First-principles data

When Na on Mg's site next to Na on Mg's site in MgO in Fm-3m (charge -1, spin 1/2, about C2v symmetry, nucleus: Mg with 6 O at 2.03 to 2.12 Å, 2.05 Å from the atom with the most spin, mean of 2 alike) is calculated with r2SCAN on HSE06 geometries (remark: HSE06, which gave the structure, may spread the hole too far; the isotropic part lacks core polarization), the A_iso(²⁵Mg) is 3.32 MHz and the b(²⁵Mg) = (A∥ − a)/2 is -0.35 MHz.